First-principles data

compound	space group	case	method	remark	result
CuAu-I ordered InGaAs2	P-4m2	Ag on Ga's site, net spin 1 μB at charge -1 and 0 μB at charge -2	DD-r²SCAN	-	mass-weighted lattice relaxation ΔQ between the -1 and -2 charge states 2.17 amu^½ Å; maximum atomic displacement between charge states -1 and -2 0.07 Å
monoclinic ZrO₂	-	bismuth-on-zirconium substitution, net magnetization 0 μB (q = +1), 1 μB (q = 0)	DD-r²SCAN	one charge is never the lowest (negative U)	mass-weighted lattice relaxation ΔQ between the +1 and 0 charge states 1.55 amu^½ Å; maximum atomic displacement between charge states +1 and 0 0.15 Å
wurtzite AlN	No. 186	hydrogen at an interstitial site paired with a boron-on-aluminum substitution, M_tot = 1 μ_B at q = 0, M_tot = 0 μ_B at q = -1, metastable state at q = -1	DD-r²SCAN	one charge is never the lowest (negative U)	mass-weighted lattice relaxation ΔQ between the 0 and -1 charge states 1.52 amu^½ Å; maximum atomic displacement between charge states 0 and -1 0.16 Å
hexagonal GaN	-	scandium-on-gallium substitution paired with a fluorine-on-nitrogen substitution, net magnetization 1 μB (q = +1), 0 μB (q = 0)	HSE06	one charge is never the lowest (negative U); it has rearranged away from the named sites	mass-weighted lattice relaxation ΔQ between the +1 and 0 charge states 4.53 amu^½ Å; maximum atomic displacement between charge states +1 and 0 0.57 Å
rhombohedral perovskite LaAlO₃	-	scandium-on-aluminum substitution, net magnetization 1 μB (q = +1), 0 μB (q = 0)	DD-r²SCAN	-	mass-weighted lattice relaxation ΔQ between the +1 and 0 charge states 2.56 amu^½ Å; maximum atomic displacement between charge states +1 and 0 0.20 Å
quartz (SiO₂)	No. 154	germanium-on-silicon substitution paired with a boron-on-silicon substitution, net magnetization 1 μB (q = 0), 0 μB (q = -1)	r2SCAN	-	mass-weighted lattice relaxation ΔQ between the 0 and -1 charge states 4.10 amu^½ Å; maximum atomic displacement between charge states 0 and -1 0.56 Å
diamond cubic Si	Fd-3m	In on Si's site next to interstitial Ni, net spin 0 μB at charge +1 and 1 μB at charge 0	HSE06	-	mass-weighted lattice relaxation ΔQ between the +1 and 0 charge states 1.35 amu^½ Å; maximum atomic displacement between charge states +1 and 0 0.08 Å
beta-Si₃N₄	No. 176	technetium-on-silicon substitution, M_tot = 0 μ_B at q = -3, M_tot = 1 μ_B at q = -4, metastable state at q = -4	r2SCAN	one charge is never the lowest (negative U); an unsure charge correction; one charge would lose its carrier to a band	mass-weighted lattice relaxation ΔQ between the -3 and -4 charge states 2.72 amu^½ Å; maximum atomic displacement between charge states -3 and -4 0.27 Å
ordered Hf₀.₅Zr₀.₅O₂	No. 7	titanium-on-hafnium substitution, net magnetization 1 μB (q = +1), 0 μB (q = 0)	DD-r²SCAN	the same atoms are lower as another defect	mass-weighted lattice relaxation ΔQ between the +1 and 0 charge states 3.12 amu^½ Å; maximum atomic displacement between charge states +1 and 0 0.21 Å
4H-SiC	-	hydrogen at an interstitial site paired with an aluminum-on-silicon substitution, k configuration on the Si sublattice, M(q = -1) = 1 μ_B, M(q = -2) = 0 μ_B	DD-r²SCAN	one charge is never the lowest (negative U); the pair isn't bound at some charges	mass-weighted lattice relaxation ΔQ between the -1 and -2 charge states 1.13 amu^½ Å; maximum atomic displacement between charge states -1 and -2 0.25 Å
zinc-blende GaAs	F-43m	S on As's site next to a vacancy of Ga, net spin 1 μB at charge -1 and 0 μB at charge -2	HSE06	-	mass-weighted lattice relaxation ΔQ between the -1 and -2 charge states 2.66 amu^½ Å; maximum atomic displacement between charge states -1 and -2 0.10 Å
InGaZnO₄	No. 10	zinc vacancy defect paired with a nitrogen-on-oxygen substitution, cation-ordered structure, O site coordinated by 2 Ga + 2 Zn, average distance 2.03 Å, total magnetic moment 0 μB for q = -1 and 1 μB for q = -2, metastable configuration for q = -1	DD-r²SCAN	one charge is never the lowest (negative U); a lower electronic state was found	mass-weighted lattice relaxation ΔQ between the -1 and -2 charge states 2.18 amu^½ Å; maximum atomic displacement between charge states -1 and -2 0.11 Å